| crystal | space group | system | functional | remark | result |
|---|---|---|---|---|---|
| InGa3P3Sb | P3m1 | (11-20) biaxial strain, ε = +0.8% | r2SCAN+D3(BJ)-ATM+SOC | - | E_strain 1.396 meV atom⁻¹; average in-plane stress (tensile positive) 1.190 GPa |
| calcium manganese arsenide CaMnAs | P4/nmm | fixed BaMnAs cell | HSE06+D3(BJ) | doubtful: it relaxed to a cell whose proportions differ from the given one's by over 8% | magnetic moment 1.3 μB per atom |
| Ga2Al3PBi4 | R3m | - | PET-OMat-S (machine-learned potential) | - | G_VRH 22.92 GPa; E_Hill 57.98 GPa; elastic stiffness constant C11 74.19 GPa; elastic stiffness constant C12 26.53 GPa; elastic stiffness constant C13 21.36 GPa; elastic stiffness constant C33 83.38 GPa |
| Hf2PtSSe5 | P3m1 | - | GGA-PBEsol | doubtful: it includes the strain energy of another functional's geometry | ΔEf -1.1 eV/atom |
| Ca4Pt | Pm-3m | on the lattice of Ca4Ni | PET-OMat-S (machine-learned potential) | without LO-TO splitting | ω_max(Γ) 243 cm-1 |
| Sc-Ag-In compound ScAgIn | Pm | - | GGA-PBEsol | doubtful: it relaxed to a cell whose proportions differ from the given one's by over 8% | density of states N(E) averaged over approximately EF ± 0.4 eV 0.698 states/eV per atom |
| strontium platinum germanide SrPtGe3 | I4mm | - | HISS | - | cell volume per atom 20 Å^3/atom |
| ZrHfGe2Sb2 | P4mm | - | rev-vdW-DF2 | - | cell volume per atom 22 Å^3/atom |
| IrSF | P3m1 | - | DD-RSH-CAM | - | calculated VBM–CBM gap 2.5 eV |
| YAgSeS | P3m1 | - | HSE06 hybrid DFT | - | calculated lowest direct bandgap 2.678 eV |
| BeCdGe2Bi4 | I-4 | - | HSE06 hybrid DFT | - | density of states N(E) averaged over approximately EF ± 0.2 eV 0.044 states/eV per atom |
| lutetium monosilicide (LuSi) | Cmcm | - | LDA (VWN) | - | density of states N(E) averaged over approximately EF ± 0.2 eV 0.473 states/eV per atom; Fermi velocity averaged over the Fermi surface 4.869 10⁵ m/s |